First-principles data

K₂TeBr₄I₂ (#87), lattice fixed to that of Rb₂TeBr₄I₂; DFT (r2SCAN); static dielectric constant: 10
Ba₂AlGa₃O₈ (#1); DFT (PBEsol); mean distance from Ga to its 4 nearest neighbours: 1.843 Å
Zn3InAlS6 (R3m), on the lattice of Zn3GaAlS6; HISS; calculated smallest direct gap: 1.232 eV
Pb4SSe2Te (Cmmm); hybrid DFT (HSE06); calculated smallest direct gap: 0.737 eV